*(CH3)2NNH2 → *CH3N(CH2)NH2 + *H over Ru(0001) by optB88-vdW//rev-vdW-DF2 (remark: not checked against measurements) → ΔE_rxn (species adsorbed separately) -0.39 eV
bare Mo(110), reaction C5H13O2Si* + H2O → C5H14O2Si + OH* at a full inhibitor layer of trimethoxy(propyl)silane (bound by Si(nPr)(OMe)3 → SiC5H13O2* + CH2O* + ½ H2; 2.0 per nm²), 1.54 nm² cell by optB88-vdW//r2SCAN+rVV10 (remark: r2SCAN+rVV10 missed its lab check on layers' densities and losses; other bonds change too) → energy of the adsorbed products relative to the separated reactants -0.72 eV, overall reaction energy, separated reactants to separated products 0.68 eV, product desorption energy 1.40 eV
pristine (100) surface of TiN, reaction Mo(PhEt)2 → C16H19Mo* + H* (by C-H scission, with the H going to the surface's N; Mo(PhEt)2 = bis(ethylbenzene)molybdenum), 1.16 nm² supercell by RPBE//r2SCAN+rVV10 (remark: not checked against measurements; a structure isn't fully relaxed) → energy of the adsorbed products relative to the separated reactants 1.82 eV
the reaction CH3CC* + O* → CH2CC* + OH* on W(110) by r2SCAN+rVV10//rev-vdW-DF2 (remark: not checked against measurements) → ΔE_rxn (species adsorbed separately) 1.46 eV
bare Cu(111), reaction SiMe3(NEt2) → C7H18NSi* + H* (by C-H scission; SiMe3(NEt2) = (diethylamino)trimethylsilane), 0.88 nm² cell by optB88-vdW//r2SCAN+rVV10 (remark: not checked against measurements) → energy of the adsorbed products relative to the separated reactants -0.21 eV
the reaction TiI4* + SiH3* → TiI3* + SiH3I* on Si/Ti-terminated C54-TiSi2(131) (axes a < b < c) by r2SCAN+rVV10//rev-vdW-DF2 (remark: this method puts whole depositions too far uphill) → ΔE_rxn (species adsorbed separately) 0.65 eV
Si(111) terminated with one H per outermost Si atom, etch step Cl(g) → Cl (on the site's own Si), with the surface's Si-Si (the named bond) parted (the first reaction of Cl• near the Si-Si back bond of (*Si)2SiCl2; once the site has reacted with 1 HCl), 1.15 nm² surface cell by RPBE//r2SCAN+rVV10 (remark: not checked against measurements; the path was followed in a higher electronic state; without the halogen atom's spin-orbit coupling) → energy of reaction, separated reactants to product -1.41 eV
hydroxylated monoclinic ZrO2(-111), with 4.5 bridging OH per nm², reaction [C4H8O]H* + Hf(NMe2)4 → [C4H8O]Hf(NMe2)3* + HNMe2 (Hf(NMe2)4 = tetrakis(dimethylamido)hafnium) at a full inhibitor layer of butanal (bound by butanal + H* → C4H9O*; 3.0 per nm²), less one molecule per cell,, 1.33 nm² cell by r2SCAN+rVV10 (remark: not checked against measurements; the separated products may be too high) → overall reaction energy, separated reactants to separated products -1.17 eV
fluorinated α-Al2O3(0001), with 15.3 F per nm², ligand transfer F* + Ga(CH3)3 → CH3* + GaF(CH3)2, which hands CH3 to a top Al atom (originally bonded to 3 O and 3 F), 1.37 nm² cell by r2SCAN+rVV10 (remark: not checked against measurements; other bonds change too) → overall reaction energy, separated reactants to separated products 1.61 eV, reaction energy to the adsorbed products, referenced to the separated reactants, excluding desorption 0.86 eV, desorption energy (E_des) of the gas-phase product 0.75 eV
acac ligand loss from adsorbed Ir(acac)(CO)2 to give Ir(CO)2* and acac* on Ir(111), acac: acetylacetonate by rev-vdW-DF2 (remark: this method puts whole depositions too far uphill) → ΔE_rxn (species adsorbed separately) 0.35 eV
formation of Al(CH3CH(CH2)CH3)2Cl* and NiCl* from Al(CH3CH(CH2)CH3)2* and NiCl2* on the Al/Ni termination of NiAl(110) by rev-vdW-DF2 (remark: this method puts whole depositions too far uphill) → ΔE_rxn (species adsorbed separately) -0.04 eV
*PF3 → *PF2 + *F over Rh(111) by r2SCAN+rVV10//rev-vdW-DF2 (remark: not checked against measurements; the slab's lower magnetic state isn't used) → ΔE_rxn (species adsorbed separately) 0.32 eV
the reaction CH2OH* → CH2* + OH* on Al-terminated RuAl(100) by RPBE//rev-vdW-DF2 (remark: not checked against measurements) → ΔE_rxn (species adsorbed separately) -0.85 eV
a-SiO2 with a surface OH coverage of 4.1 per nm², reaction O-H* + Si(nPr)Cl3 → O-Si(nPr)Cl2* + HCl (Si(nPr)Cl3 = trichloro(propyl)silane), 1.45 nm² supercell by HSE06-D3(BJ)//r2SCAN+rVV10 (remark: not checked against measurements; one patch of a glass that a learned potential made; the slab has a lower form) → energy of the adsorbed products relative to the separated reactants -1.06 eV, overall reaction energy, separated reactants to separated products -0.58 eV, reaction energy from the separated reactants to the separated products, with the surface annealed -0.76 eV, product desorption energy 0.49 eV
a-HfO2 with a surface OH coverage of 6.7 per nm², reaction O-H* + MoCl5 → O-MoCl4* + HCl at a full inhibitor layer of bis(dimethylamino)dimethylsilane (bound by SiMe2(NMe2)2 + H* → SiC4H12N* + C2H7N; 1.7 per nm²), 1.19 nm² supercell by optB88-vdW//r2SCAN+rVV10 (remark: not checked against measurements; includes a rearrangement of the surface; one patch of a glass that a learned potential made) → overall reaction energy, separated reactants to separated products -0.11 eV
otherwise clean Si(001)-2×1, reaction H* + Br* → HBr(g) (recombinative desorption) at neighbouring atoms of two dimers in one row (Si-H and Ge-Br), 2.36 nm² cell by RPBE//r2SCAN+rVV10 (remark: not checked against measurements; a state with two lone dangling bonds may have a lower, spin-polarized form) → ΔE_rxn (separated products) 1.54 eV
amidinate transfer from Al(Me-amd)Cl* to the Al/Sc-terminated Al3Sc(111) surface to give AlCl* and Me-amd*, Me-amd: N,N'-dimethylacetamidinate by RPBE//rev-vdW-DF2 (remark: this method puts whole depositions too far uphill) → ΔE_rxn (species adsorbed separately) 0.69 eV
reaction of adsorbed MoO2(NH)Br2 with adsorbed H to produce adsorbed MoO2(NH)Br and HBr on the Mo/N-terminated (001) surface of β-Mo2N by RPBE//rev-vdW-DF2 (remark: this method puts whole depositions too far uphill; the program warned about an electronic state) → ΔE_rxn (species adsorbed separately) 0.91 eV
amorphous Hf2Si2O5N2, reaction Si-N + HF → Si-F + H-N of one molecule with one Si-N bond, lowest found in a search over such bonds by PBE0-D3(BJ) on r2SCAN+rVV10 geometries (remark: the same calculation in r2SCAN+rVV10 missed its lab check on reaction energies; a learned potential made the glass; the search is unsure in glasses with a metal) → ΔrE relative to the infinitely separated molecule and glass, negative if exoergic -2.47 eV
the reaction CoO(tmeda)* → Co(tmeda)* + O* on Co(0001), tmeda: tetramethylethylenediamine by optB88-vdW//rev-vdW-DF2 (remark: this method puts whole depositions too far uphill) → ΔE_rxn (species adsorbed separately) -0.06 eV
reaction Mo((CH3)3CN)2(N(CH3)2)2* → Mo((CH3)3CN)2(N(CH3)2)* + N(CH3)2* on Si-terminated Mo3Si(110) by optB88-vdW//rev-vdW-DF2 (remark: this method puts whole depositions too far uphill) → ΔE_rxn (species adsorbed separately) -0.71 eV
surface step SiFI2(ads) → SiI2(ads) + F(ads) on CsCl-structured RuSi(110) with mixed Ru/Si termination by r2SCAN+rVV10//rev-vdW-DF2 (remark: not checked against measurements) → ΔE_rxn (species adsorbed separately) 1.37 eV
bond-breaking step that turns adsorbed CH3N into adsorbed CH3 plus nitrogen adatom on Co/Si-terminated CoSi2(110) by optB88-vdW//rev-vdW-DF2 (remark: not checked against measurements) → ΔE_rxn (species adsorbed separately) 0.50 eV
H-covered Si0.75Ge0.25(001)-2×1, strained to the lattice of Si (−1.0%), reaction GeH4(g) + H* → GeH3* + H2(g) (exchange with a surface group; the molecule's Ge atom gives one of its own H atoms to the leaving group, and takes the surface's) at a surface Si atom, 2.36 nm² cell by r2SCAN+rVV10 (remark: not checked against measurements; one random arrangement of the alloy; other bonds change too) → reaction energy ΔE, separated reactants → separated products -0.30 eV, reaction energy to the adsorbed product state, referenced to the separated reactants, before desorption -0.34 eV, E_des of the gaseous product 0.03 eV
reaction Al(CH3CH(CH2)CH3)(Cp)* → Al(Cp)* + CH3CH(CH2)CH3* on Al-terminated Al3Ta(110) by r2SCAN+rVV10//rev-vdW-DF2 (remark: this method puts whole depositions too far uphill) → ΔE_rxn (species adsorbed separately) 0.28 eV
hydrogenated amorphous silicon carbide (SiC:H) with 42% H (modelled as Si40C44H60), reaction Si-C + NH3 → Si-NH2 + H-C of one molecule with one Si-C bond, at one 1.88 Å bond picked as typical, with the attacked Si bonded to 4 C, and the leaving C to 2 H and 2 Si at angles of 107°, 108° and 111° to the bond by r2SCAN on r2SCAN+rVV10 geometries (remark: the same calculation in r2SCAN+rVV10 missed its lab check on reaction energies; the glass is a bond-switching model) → ΔrE relative to the infinitely separated molecule and glass, negative if exoergic 1.49 eV
step in which adsorbed BH3 and adsorbed Cl react to give adsorbed BH2 and adsorbed HCl on Ni(111) by RPBE//rev-vdW-DF2 (remark: not checked against measurements) → ΔE_rxn (species adsorbed separately) 1.33 eV
chlorine transfer from adsorbed MoCl3 to the Si-terminated (10-11) surface of hexagonal MoSi2 to form adsorbed MoCl2 by optB88-vdW//rev-vdW-DF2 (remark: this method puts whole depositions too far uphill; the surface itself rearranges; a bond is so stretched that an adsorbate may be little more than its pieces) → ΔE_rxn (species adsorbed separately) -0.54 eV
Al(N(CH3)2)3Br* → Al(N(CH3)2)2Br* + N(CH3)2* on the Al-terminated Al3Ti(110) surface by optB88-vdW//rev-vdW-DF2 (remark: this method puts whole depositions too far uphill) → ΔE_rxn (species adsorbed separately) -0.86 eV
TaN(10-11) surface reaction CH3N* → CH2N* + H* (ε phase, N-terminated slab) by rev-vdW-DF2 (remark: not checked against measurements) → ΔE_rxn (species adsorbed separately) -0.51 eV
bond-breaking step that turns adsorbed HCN into adsorbed CN plus hydrogen adatom on Co/Si-terminated CoSi(100) by RPBE//rev-vdW-DF2 (remark: not checked against measurements) → ΔE_rxn (species adsorbed separately) 0.09 eV
clean GaP(110), reaction Te (adatom) + P (top layer) → Te (top layer) + P (adatom) (an adatom's exchange into the top layer), 1.25 nm² cell by HSE06-D3(BJ)//r2SCAN+rVV10 (remark: not checked against measurements) → reaction energy 0.85 eV, reaction energy for forming the product at the most favorable site found 0.59 eV